* NaIrSe2 [P-3m1]: PBEsol on HSE06 bands+SOC directionally averaged electron mobility at 300 K 292.7 cm²/(V s), μe in the basal plane at 300 K 341.9 cm²/(V s), electron mobility along the c axis at 300 K 194.4 cm²/(V s), one-third of the trace of the hole mobility tensor at 300 K 24.57 cm²/(V s), μh,ab (300 K) 31.35 cm²/(V s), out-of-plane (c-axis) hole mobility at 300 K 11.02 cm²/(V s)